| crystal | case | method | remark | result |
|---|---|---|---|---|
| OH-terminated amorphous Al2O3 (7.2 OH nm⁻²) | reaction O-H* + MoCp2H2 → O-MoH2(C5H5)* + CpH (MoCp2H2 = bis(cyclopentadienyl)dihydridomolybdenum) at a full inhibitor layer of acetylacetone (enol) (bound by Hacac + OH* → C5H7O2* + H2O; 3.6 per nm²), 1.11 nm² slab cell, gas phase at 10 Pa | transition-state theory on optB88-vdW//r²SCAN+rVV10 | not checked against measurements; from a constrained structure, not a true saddle; one patch of a glass that a learned potential made; the slab has a lower form; with estimated vibrations | Arrhenius E_a of the reaction from the adsorbed state at 250 °C 4.70 eV; log10 of the rate constant from the adsorbed state in s⁻¹ at 250 °C -33.1; log10 γ (γ = reaction probability per collision) at 250 °C -43.5 |
| OH-terminated amorphous HfO2 (6.7 OH nm⁻²) | reaction O-H* + HfCl4 → O-HfCl3* + HCl at a full inhibitor layer of iodoethane (bound by EtI → C2H5* + I*; 1.7 per nm²), 1.19 nm² slab cell, gas phase at 10 Pa | transition-state theory on rev-vdW-DF2//r²SCAN+rVV10 | not checked against measurements; one patch of a glass that a learned potential made; with estimated vibrations | Arrhenius E_a of the reaction from the adsorbed state at 250 °C 0.99 eV; log10 of the rate constant from the adsorbed state in s⁻¹ at 250 °C 3.5; log10 of the backward rate constant (s⁻¹) at 250 °C 9.6; log10 γ (γ = reaction probability per collision) at 250 °C -1.5 |
| OH-terminated amorphous SiO2 (4.1 OH nm⁻²) | reaction O-H* + MoCl5 → O-MoCl4* + HCl at a full inhibitor layer of benzotriazole (bound by benzotriazole + OH* → C6H4N3* + H2O; 2.1 per nm²), 1.45 nm² slab cell, gas phase at 10 Pa | transition-state theory on r²SCAN+rVV10 | not checked against measurements; one patch of a glass that a learned potential made; the slab has a lower form; with estimated vibrations | Arrhenius E_a of the reaction from the adsorbed state at 400 °C 0.94 eV; log10(ν / s⁻¹) of the reaction out of the adsorbed state at 400 °C 13.2; log10 of the rate constant from the adsorbed state in s⁻¹ at 400 °C 6.1; log10 of the backward rate constant (s⁻¹) at 400 °C 9.9; log10 γ (γ = reaction probability per collision) at 400 °C -4.3 |
| hydroxylated monoclinic ZrO2 (-111) surface with a bridging OH density of 4.5 nm⁻² | reaction [C4H10O3P]H* + MoCl5 → [C4H10O3P]MoCl4* + HCl at a full inhibitor layer of butylphosphonic acid (bound by BuPO3H2 + OH* → PC4H10O3* + H2O; 4.5 per nm²), less one molecule per cell,, 1.33 nm² slab cell, gas phase at 10 Pa | transition-state theory on rev-vdW-DF2//r²SCAN+rVV10 | not checked against measurements; an unconfirmed saddle; the reference layer relaxed to a lower form; with estimated vibrations | Arrhenius E_a of the reaction from the adsorbed state at 400 °C 0.79 eV; log10 of the rate constant from the adsorbed state in s⁻¹ at 400 °C 6.1; log10 γ (γ = reaction probability per collision) at 400 °C -6.8 |
| bare TiN(100) | reaction benzotriazole → C6H5N3* (with its ring open), 1.16 nm² cell, gas at 10 Pa | transition-state theory on rev-vdW-DF2//r²SCAN+rVV10 | this method missed its lab check on sticking probabilities | Arrhenius E_a of the reaction from the adsorbed state at 250 °C 0.23 eV; log10 of the rate constant from the adsorbed state in s⁻¹ at 250 °C 10.9; log10 of the backward rate constant (s⁻¹) at 250 °C 7.0; log10(r_fwd / s⁻¹) per site at 250 °C, reverse reaction neglected 4.3 |
| clean ruthenium (0001) surface | reaction Ru(EtCp)2 → C14H17Ru* + H* (by C-H scission; Ru(EtCp)2 = bis(ethylcyclopentadienyl)ruthenium) at a full inhibitor layer of 1,2,4-triazole (bound by triazole → C2H3N3*; 3.8 per nm²), 1.57 nm² slab cell, gas phase at 10 Pa | transition-state theory on r²SCAN+rVV10 | not checked against measurements; an unconfirmed saddle; the inhibitors move aside, over an unknown barrier; with estimated vibrations | Arrhenius E_a of the reaction from the adsorbed state at 250 °C 0.67 eV; log10(ν / s⁻¹) of the reaction out of the adsorbed state at 250 °C 12.8; log10 of the rate constant from the adsorbed state in s⁻¹ at 250 °C 6.4; log10 of the backward rate constant (s⁻¹) at 250 °C 8.5; log10 γ (γ = reaction probability per collision) at 250 °C -4.4 |
| clean tungsten (110) surface | reaction HfCp(NMe2)3 → C11H22HfN3* + H* (by C-H scission; HfCp(NMe2)3 = (cyclopentadienyl)tris(dimethylamido)hafnium) at a full inhibitor layer of acetic acid (bound by AcOH → C2H3O2* + ½ H2; 7.4 per nm²), less one molecule per cell,, 1.48 nm² slab cell, gas phase at 10 Pa | transition-state theory on rev-vdW-DF2//r²SCAN+rVV10 | not checked against measurements; with estimated vibrations | Arrhenius E_a of the reaction from the adsorbed state at 250 °C 2.37 eV; log10 of the rate constant from the adsorbed state in s⁻¹ at 250 °C -14.7; log10 γ (γ = reaction probability per collision) at 250 °C -30.8 |
| amorphous Si3N4 with 4.3 NH2 and 4.3 NH per nm² | reaction Ru(dmbd)(CO)3 → Ru(dmbd)(CO)2* + CO (Ru(dmbd)(CO)3 = tricarbonyl(2,3-dimethylbutadiene)ruthenium) at a full inhibitor layer of acetic acid (bound by AcOH + NH2* → C2H3O2* + NH3; 4.3 per nm²), less one molecule per cell,, 1.16 nm² cell, gas at 10 Pa | transition-state theory on r²SCAN+rVV10 | not checked against measurements; an unconfirmed saddle; its edge-sharing tetrahedra may be unusually reactive; one patch of a glass that a learned potential made; the slab has a lower form; with estimated vibrations | Arrhenius E_a of the reaction from the adsorbed state at 250 °C 1.93 eV; log10(ν / s⁻¹) of the reaction out of the adsorbed state at 250 °C 14.2; log10 of the rate constant from the adsorbed state in s⁻¹ at 250 °C -4.4; log10 of the backward rate constant (s⁻¹) at 250 °C 6.7; log10 γ (γ = reaction probability per collision) at 250 °C -16.4 |